{"formula": "NiBaTeO6", "sg": "P312", "xc": "r2SCAN+U", "number of 5p electrons per barium atom in filled states": 5.9, "barium 5p band centre (filled states only, valence band top at zero) [eV]": -9.88, "number of 3d electrons per nickel atom in filled states": 8.0, "nickel 3d band centre (filled states only, valence band top at zero) [eV]": -3.32, "number of 5s electrons per tellurium atom in filled states": 0.7, "tellurium 5s band centre (filled states only, valence band top at zero) [eV]": -8.79}
{"formula": "indium monoselenide", "sg": "I4/mcm", "xc": "r2SCAN+rVV10", "number of 5s electrons per indium atom in filled states": 1.4, "indium 5s band centre (filled states only, valence band top at zero) [eV]": -4.70, "number of 5p electrons per indium atom in filled states": 1.3, "number of 4p electrons per selenium atom in filled states": 4.5, "selenium 4p band centre (filled states only, valence band top at zero) [eV]": -3.21}
{"formula": "Mg(BC4N4)2·6H2O", "sg": "P-1", "xc": "r2SCAN+rVV10", "number of 2p electrons per nitrogen atom in filled states": 3.5, "nitrogen 2p band centre (filled states only, valence band top at zero) [eV]": -1.74, "number of 1s electrons per hydrogen atom in filled states": 0.4, "hydrogen 1s band centre (filled states only, valence band top at zero) [eV]": -5.93}
{"formula": "Pd2CuAgF8", "sg": "C2/m", "xc": "r2SCAN+U", "number of 2p electrons per fluorine atom in filled states": 5.6, "band center ε_2p − EF of occupied F states [eV]": -4.77}
{"formula": "LaMg2Zn2Ga2", "sg": "R-3m", "xc": "r²SCAN", "number of 5d electrons per lanthanum atom in filled states": 2.4, "band center ε_5d − EF of occupied La states [eV]": -2.04, "number of 4f electrons per lanthanum atom in filled states": 0.1, "band center ε_4f − EF of occupied La states [eV]": -1.49, "number of 3d electrons per zinc atom in filled states": 9.9, "band center ε_3d − EF of occupied Zn states [eV]": -7.61}
{"formula": "Hf4RhPd", "sg": "Cmmm", "xc": "r²SCAN", "number of 5d electrons per hafnium atom in filled states": 3.0, "band center ε_5d − EF of occupied Hf states [eV]": -1.90, "number of 4d electrons per rhodium atom in filled states": 8.3, "band center ε_4d − EF of occupied Rh states [eV]": -2.99, "number of 4d electrons per palladium atom in filled states": 9.2, "band center ε_4d − EF of occupied Pd states [eV]": -4.00}
{"formula": "Nb4Ca5O15", "sg": "P-3m1", "xc": "r²SCAN", "number of 4d electrons per niobium atom in filled states": 2.6, "niobium 4d band centre (filled states only, valence band top at zero) [eV]": -3.79, "number of 2p electrons per oxygen atom in filled states": 5.0, "oxygen 2p band centre (filled states only, valence band top at zero) [eV]": -2.23}
{"formula": "NaPdTeO6", "sg": "P-31c", "xc": "r²SCAN", "number of 2p electrons per oxygen atom in filled states": 4.8, "band center ε_2p − EF of occupied O states [eV]": -2.55}
{"formula": "LaAsSe", "sg": "Pnma", "xc": "r2SCAN+rVV10", "number of 5d electrons per lanthanum atom in filled states": 1.9, "number of 4f electrons per lanthanum atom in filled states": 0.2, "band center ε_4f − EF of occupied La states [eV]": -1.59, "number of 4s electrons per arsenic atom in filled states": 1.7, "band center ε_4s − EF of occupied As states [eV]": -10.31, "number of 4p electrons per arsenic atom in filled states": 3.4}
{"formula": "ordered Ba0.5Sr0.5Sn2", "sg": "F-43m", "xc": "r²SCAN", "number of 5p electrons per barium atom in filled states": 6.0, "band center ε_5p − EF of occupied Ba states [eV]": -14.35, "number of 5s electrons per tin atom in filled states": 1.7, "band center ε_5s − EF of occupied Sn states [eV]": -6.80, "number of 5p electrons per tin atom in filled states": 2.9, "band center ε_5p − EF of occupied Sn states [eV]": -2.65}
{"formula": "Ba2SbAs2", "sg": "P4/mbm", "xc": "r2SCAN+rVV10", "number of 5p electrons per barium atom in filled states": 6.0, "band center ε_5p − EF of occupied Ba states [eV]": -13.82, "number of 5s electrons per antimony atom in filled states": 1.8, "band center ε_5s − EF of occupied Sb states [eV]": -8.94, "number of 5p electrons per antimony atom in filled states": 3.8, "band center ε_5p − EF of occupied Sb states [eV]": -2.20}
{"formula": "PuNiK2O6", "sg": "I4/mmm", "xc": "r2SCAN+U", "number of 5f electrons per plutonium atom in filled states": 4.8, "plutonium 5f band centre (filled states only, valence band top at zero) [eV]": -2.39, "number of 2p electrons per oxygen atom in filled states": 4.7, "oxygen 2p band centre (filled states only, valence band top at zero) [eV]": -2.50}
{"formula": "Rb3H6B", "sg": "Cmc2_1", "xc": "r²SCAN", "number of 4p electrons per rubidium atom in filled states": 6.0, "rubidium 4p band centre (filled states only, valence band top at zero) [eV]": -10.67, "number of 2p electrons per boron atom in filled states": 2.9, "boron 2p band centre (filled states only, valence band top at zero) [eV]": -3.23, "number of 1s electrons per hydrogen atom in filled states": 1.2, "hydrogen 1s band centre (filled states only, valence band top at zero) [eV]": -2.41}
{"formula": "EuC2O2N2", "sg": "R3c", "xc": "r²SCAN", "number of 2p electrons per oxygen atom in filled states": 4.5, "oxygen 2p band centre (filled states only, valence band top at zero) [eV]": -6.69, "number of 2p electrons per nitrogen atom in filled states": 3.0, "nitrogen 2p band centre (filled states only, valence band top at zero) [eV]": -5.79}
{"formula": "RbTaSi3O9", "sg": "P-6c2", "xc": "r²SCAN", "number of 2p electrons per oxygen atom in filled states": 5.1, "oxygen 2p band centre (filled states only, valence band top at zero) [eV]": -2.73}
{"formula": "Ag3InF7", "sg": "Cm", "xc": "r²SCAN", "number of 4d electrons per silver atom in filled states": 9.7, "band center ε_4d − EF of occupied Ag states [eV]": -1.57, "number of 5s electrons per indium atom in filled states": 0.4, "band center ε_5s − EF of occupied In states [eV]": -6.45, "number of 5p electrons per indium atom in filled states": 0.5, "band center ε_5p − EF of occupied In states [eV]": -4.84}